| Formula | Symmetry | System | Method | Remark | Result |
|---|---|---|---|---|---|
| GeN$_4$Si$_2$ | No. 9 | neutral vacant nitrogen site (site 1 of 4), pure-element reservoirs, 28-atom supercell | MACE-MPA-0 (machine-learned potential) | - | formation enthalpy 3.3 eV |
| AsIn$_5$P$_2$Sb$_2$ | No. 160 | (11$\bar{2}$0) face, film 6.5 angstroms in thickness | WC | doubtful: it includes the strain energy of another functional's geometry | surface formation energy 0.5 J/m^2 |